Computed values

At the harmonic transition-state theory on optB88-vdW//rev-vdW-DF2 level, the reaction NH3* → NH2* + H* on Rh(111) precovered with 1.9 acac per nm² (1.57 nm² cell, acac: acetylacetonate) (remark: the same calculation in rev-vdW-DF2 missed its lab check on clean surfaces' barriers; any barrier to entering the layer is left out) shows a log10 of the reactive sticking coefficient at 300 °C, neglecting site blocking by the layer of -4.0.
At the harmonic transition-state theory on RPBE//rev-vdW-DF2 level, CH3OH* → CH2OH* + H* on Ir(111) precovered with 13.6 F/nm² (1.03 nm² surface supercell) (remark: any barrier to entering the layer is left out) shows a log10 of the reactive sticking coefficient at 300 °C, neglecting site blocking by the layer of -5.3.
At the harmonic transition-state theory on RPBE//rev-vdW-DF2 level, the reaction N2H4* → NH2NH* + H* on Ru(0001) precovered with 1.9 (Cp) per nm² (1.59 nm² cell) (remark: any barrier to entering the layer is left out) shows a log10 of the reactive sticking coefficient at 300 °C, neglecting site blocking by the layer of -7.9.
According to harmonic transition-state theory on optB88-vdW//rev-vdW-DF2, the elementary step Si2H6* → SiH3SiH2* + H* on the Si termination of tetragonal MoSi2(112) at 7.3 nm⁻² O precoverage (1.24 nm² surface supercell) (remark: the same calculation in rev-vdW-DF2 missed its lab check on clean surfaces' barriers; the layer has a lower arrangement that the search missed; the surface itself rearranges; counts from the reactant's rearranged layer; may include a further rebuilding of the surface; a lower path may have been missed; any barrier to entering the layer is left out) has a log10 of the reactive sticking coefficient at 300 °C, neglecting site blocking by the layer of -1.8.
At the harmonic transition-state theory on r2SCAN+rVV10//rev-vdW-DF2 level, HCl* → Cl* + H* on N-precovered Mo(110) (8.0 N/nm²) (1.12 nm² surface supercell) (remark: the same calculation in rev-vdW-DF2 missed its lab check on clean surfaces' barriers; any barrier to entering the layer is left out) shows a log10 of the reactive sticking coefficient at 300 °C, neglecting site blocking by the layer of -3.5.
According to harmonic transition-state theory on optB88-vdW//rev-vdW-DF2, the reaction Al(CH3)3* → Al(CH3)2* + CH3* on Al-terminated θ-CuAl2(001) precovered with 21.9 Cu per nm² (1.46 nm² cell) (remark: the same calculation in rev-vdW-DF2 missed its lab check on clean surfaces' barriers; the layer has a lower arrangement that the search missed; the barrier may be too high, as the path starts above the reactants' lowest state; the surface itself rearranges; counts from the reactant's rearranged layer; the top may be too high, as its layer is in a higher form than the reactant's; the layer is metastable) has a log10 of the reaction probability per gas-surface collision at 300 °C of 0.0.
According to harmonic transition-state theory on rev-vdW-DF2, SiH2Cl2(ads) → SiHCl2(ads) + H(ads) on TiSi2(111) (C54 phase, Si termination, Br precoverage 8.8 nm⁻²) (1.36 nm² surface supercell) (remark: this method missed its lab check on clean surfaces' barriers; the layer has a lower arrangement that the search missed; the surface itself rearranges; counts from the reactant's rearranged layer; the top may be too high, as its layer is in a higher form than the reactant's; the search may have missed a lower arrangement of the layer; may include a further rebuilding of the surface; the layer is metastable) has a log10 of the reactive sticking coefficient at 300 °C, neglecting site blocking by the layer of -16.8.
According to harmonic transition-state theory on rev-vdW-DF2, AlH3(a) → AlH2(a) + H(a) on IrAl(110)-Al/Ir (remark: this method missed its lab check on barriers) has a log10 of the reaction probability per gas-surface collision at 300 °C of 0.0.